Computed values

With DFT (PBE), we obtain for antimony on the copper site in a sheet of SnCuO₂ (11.1% Sb) an electronic DOS in a window of about ±0.4 eV centered on the Fermi energy of 0.205 states/eV per atom. Calculations on germanium on the aluminum site (4-fold site) in Pt₃Al₇ (Im-3m) (7.14% Ge) with DFT (PBEsol) (remark: doubtful) yield an electronic DOS in a window of about ±0.4 eV centered on the Fermi energy of 0.229 states/eV per atom. Calculations on a neutral Ru vacancy in RuNiAl3 (I4mm) (25-atom cell) with DFT (PBE) yield an electronic DOS in a window of about ±0.4 eV centered on the Fermi energy of 0.364 states/eV per atom. Calculations on neutral antisite tellurium on the germanium sublattice in ScTaGe₂Te₂ (P4mm) (24-atom cell) with DFT-LDA yield an electronic DOS in a window of about ±0.4 eV centered on the Fermi energy of 0.348 states/eV per atom. Calculations on V3As2Se3 (P-62m) with DFT (r2SCAN) (remark: not the ground state) yield an electronic DOS in a window of about ±0.4 eV centered on the Fermi energy of 0.485 states/eV per atom, a spin polarization P close to the Fermi level of 62.30 % and a maximum spin magnetic moment on a single atom of 1.333 μ_B. Calculations on aluminum on the silicon site (next to 3 Si and 1 Sn) in Si₃Ge₂Sn (P3m1) (1 in 12) with DFT (PBEsol) yield an electronic DOS in a window of about ±0.4 eV centered on the Fermi energy of 0.106 states/eV per atom. Calculations on AuCu₂AsSe₂S₂ (Cmm2) with DFT-LDA yield an electronic DOS in a window of about ±0.4 eV centered on the Fermi energy of 0.548 states/eV per atom. Calculations on gallium on the aluminum site (next to 3 Ag, 6 Al and 3 Cu) in AgCu₂Al₂ (R3m) (1 in 14) with DFT (PBE) yield an electronic DOS in a window of about ±0.4 eV centered on the Fermi energy of 0.319 states/eV per atom. Calculations on YTh₃P₇Cl (Cm) (far pair) with optB88-vdW yield an electronic DOS in a window of about ±0.4 eV centered on the Fermi energy of 0.225 states/eV per atom. Calculations on germanium on the silicon site in TiSi (Cmmm) (under +1.2% of biaxial strain in the (100) plane, 6.25% Ge) with DFT (PBEsol) yield an electronic DOS in a window of about ±0.4 eV centered on the Fermi energy of 0.598 states/eV per atom. With DFT (PBE), we obtain for In2GaSb3 (P3m1) (remark: doubtful) an electronic DOS in a window of about ±0.4 eV centered on the Fermi energy of 0.052 states/eV per atom. With DFT (PBE), we obtain for delta′-Ti₂N an electronic DOS in a window of about ±0.4 eV centered on the Fermi energy of 0.474 states/eV per atom. With DFT-LDA, we obtain for a neutral N vacancy in MgHg2N2 (P-3m1) (35-atom cell) an electronic DOS in a window of about ±0.4 eV centered on the Fermi energy of 0.396 states/eV per atom. Calculations on arsenic on the sulfur site (next to 3 Ta) in TaMoS₂Se₂ (P3m1) (1 in 8) with DFT (r2SCAN) yield an electronic DOS in a window of about ±0.4 eV centered on the Fermi energy of 0.350 states/eV per atom. Calculations on a 2D slab of HfSnS₂Se₂ with DFT-LDA yield an electronic DOS in a window of about ±0.4 eV centered on the Fermi energy of 0.169 states/eV per atom. Calculations on Sn₄Re₄AsS₁₅ (P3m1) with PBE+D3(BJ) yield an electronic DOS in a window of about ±0.4 eV centered on the Fermi energy of 0.317 states/eV per atom. With DFT-LDA, we obtain for aluminum on the zinc site (site 2 of 3) in Zn₅Ga (P-6m2) (20% Al) an electronic DOS in a window of about ±0.4 eV centered on the Fermi energy of 0.307 states/eV per atom. Calculations on Hf2ZrCN2 (P-3m1) with DFT (PBE) yield an electronic DOS in a window of about ±0.4 eV centered on the Fermi energy of 0.287 states/eV per atom. With r2SCAN+D3(BJ), we obtain for Ga substituting for Si in Si2CGe (P-4m2) (25% Ga) an electronic DOS in a window of about ±0.4 eV centered on the Fermi energy of 0.105 states/eV per atom. Calculations on germanium on the aluminum site (site 2 of 2) in D022 TiAl₃ (1 in 27) with DFT (PBEsol) yield an electronic DOS in a window of about ±0.4 eV centered on the Fermi energy of 0.410 states/eV per atom. Calculations on germanium on the aluminum site (next to 5 Al and 1 As) in Al₆As (R-3m) (8.33% Ge) with DFT (r2SCAN) (remark: doubtful: the average over energy may be far from the value at the Fermi level itself, and can even change the other way) yield an electronic DOS in a window of about ±0.4 eV centered on the Fermi energy of 0.241 states/eV per atom. Calculations on O substituting for N (next to 2 Hf and 4 Ti) in HfTi3N4 (C2/m) (25% O) with DFT-LDA yield an electronic DOS in a window of about ±0.4 eV centered on the Fermi energy of 0.395 states/eV per atom. With DFT (PBEsol), we obtain for TiNb₇N₈ (Pmm2) an electronic DOS in a window of about ±0.4 eV centered on the Fermi energy of 0.275 states/eV per atom. Calculations on Na₂Ti₂Sb₂O (I4/mmm) with rSCAN yield an electronic DOS in a window of about ±0.4 eV centered on the Fermi energy of 0.444 states/eV per atom.